Relaxed structures from a DFT study of a vacancy of Hf in free-standing monolayer 1T-HfSe2

They can include metastable forms and reference structures, such as a clean host or a free molecule. Learned potentials proposed many of the starting structures, and made any amorphous part.

A slab (Hf35Se72, charge +1, net moment 1 μB), relaxed in HSE06:
107
Lattice="22.623 0 0 -11.3115 19.5921 0 0 0 19" pbc="T T F"
Se 2.046 1.177 7.375
Se 5.761 1.102 7.677
Se -0.186 4.444 7.745
Se 3.838 4.435 7.676
Se -7.552 17.206 7.741
Se 1.89 7.667 7.829
Se -3.724 17.391 7.829
Se 9.465 1.083 7.895
Se 7.566 4.365 7.856
Se 18.726 4.373 7.947
Se 16.922 7.616 7.948
Se -1.952 7.654 7.887
Se 5.672 7.651 7.894
Se 15.059 10.841 7.946
Se -3.785 10.873 7.909
Se 0.017 10.912 7.89
Se 3.809 10.933 7.936
Se 13.153 14.024 7.941
Se -5.656 14.07 7.884
Se -1.85 14.147 7.889
Se 0.063 17.42 7.936
Se 13.258 1.082 8.011
Se 11.327 4.349 7.96
Se 15.085 4.333 8.031
Se 9.432 7.63 7.96
Se 13.184 7.608 7.99
Se 7.568 10.936 8.01
Se 11.297 10.892 8.029
Se 1.944 14.181 7.961
Se 5.727 14.233 8.068
Se 3.881 17.432 8.069
Se 17.138 1.033 8.215
Se 9.465 14.322 8.214
Se 7.729 17.52 8.334
Se 21.094 1.074 8.597
Se 11.477 17.728 8.593
Hf 3.69 0.012 8.94
Hf 1.858 3.186 8.938
Hf 5.611 3.237 9.296
Hf -5.625 16.332 9.35
Hf 0.022 6.55 9.351
Hf 3.736 6.499 9.385
Hf -1.859 9.817 9.439
Hf 1.902 9.809 9.445
Hf -3.737 13.069 9.438
Hf -1.863 16.331 9.445
Hf -3.813 19.574 9.385
Hf 9.396 3.241 9.457
Hf -2.029 3.512 9.505
Hf 7.508 6.512 9.456
Hf 11.279 6.509 9.532
Hf -3.821 6.616 9.503
Hf -5.655 9.793 9.501
Hf 5.656 9.794 9.501
Hf -7.49 12.971 9.498
Hf 0.033 13.078 9.471
Hf 3.805 13.075 9.545
Hf -9.282 16.075 9.494
Hf 1.916 16.346 9.545
Hf 0 19.59 9.501
Hf 15.125 0.013 9.617
Hf 13.176 3.256 9.558
Hf 15.049 6.518 9.564
Hf 9.41 9.778 9.556
Hf 13.172 9.77 9.563
Hf 11.29 13.037 9.649
Hf 7.576 13.088 9.616
Hf 16.938 3.255 9.652
Hf 5.702 16.35 9.705
Hf 9.455 16.401 10.062
Hf 7.622 19.576 10.061
Se -0.164 1.86 10.407
Se -9.782 18.513 10.404
Se 3.582 2.067 10.666
Se 1.847 5.265 10.786
Se -5.826 18.554 10.787
Se 7.431 2.155 10.933
Se 5.585 5.354 10.933
Se 9.368 5.406 11.041
Se 0.015 8.694 10.972
Se 3.744 8.651 10.991
Se -1.872 11.979 11.012
Se 1.88 11.956 11.042
Se -0.014 15.238 11.042
Se -3.773 15.254 10.971
Se -1.946 18.505 10.991
Se 11.249 2.167 11.067
Se 13.162 5.44 11.113
Se 16.968 5.516 11.118
Se -1.84 5.562 11.06
Se -3.747 8.746 11.056
Se 7.504 8.655 11.066
Se 11.295 8.676 11.112
Se 15.097 8.714 11.093
Se 5.64 11.936 11.107
Se 13.264 11.933 11.114
Se -5.609 11.972 11.054
Se -7.415 15.214 11.054
Se 3.746 15.222 11.146
Se 1.848 18.504 11.107
Se 15.036 2.196 11.173
Se 9.423 11.92 11.172
Se 18.865 2.381 11.259
Se 11.499 15.143 11.255
Se 7.475 15.152 11.325
Se 5.552 18.485 11.325
Se 9.267 18.41 11.625
